| Formula | System | Functional | Remark | Excess specific resistance relative to the clean boundary [fΩ m²] | Specific resistance [fΩ m²] | 1 − T̄ (T̄ = mean electron transmission probability) [%] | Landauer G/A [×10¹⁵ S/m²] |
|---|---|---|---|---|---|---|---|
| O-decorated Σ17 [001](530) symmetric tilt GB of bcc-W | interstitial occupancy, solute areal density of 1.14×10¹⁴ cm⁻² | LAK + Landauer transport | the same calculation in r2SCAN missed its lab check on pure metals' clean boundaries; the solute changed the boundary's structure; may not be converged | -0.080 | 1.69 | 55.4 | 0.3275 |